First-principles data

formula & system & theory & remark & intensity-weighted mean harmonic frequency [cm-1] & harmonic wavenumber after deuteration (H → D) [cm-1] \\
\hline
aminated monoclinic HfO$_{2}$(001) with 3.8 bridging NH$_{2}$ and 3.8 bridging OH per nm² & band of the rock of CH3 bonded to Si (the highest in wavenumber of 3 such; 3 modes per cell) at the reacting site after the step N-H* + SiMe3(NMe2) → N-SiMe3* + HNMe2, simulation cell of 1.1 nm² & r2SCAN+rVV10 & such values missed their lab check in r2SCAN+rVV10; the product may have lower forms & 880 & 776 \\